Computed values

When interstitial H in Rh7Ga8 in Pm-3m is calculated with DFT-r2SCAN, the binding energy of one added H atom is -0.81 eV, the volume that one added H atom takes up is 2.4 Å³ and the change of the cell's net moment with one H atom added is 0.00 μB. When a H interstitial in orthorhombic TbSc2Ni3Sb3 in Imm2, orthorhombic is calculated with DFT-r2SCAN (remark: 4f moments left out), the binding energy of one added H atom is -0.89 eV, the volume that one added H atom takes up is 6.6 Å³ and the change of the cell's net moment with one H atom added is 0.00 μB.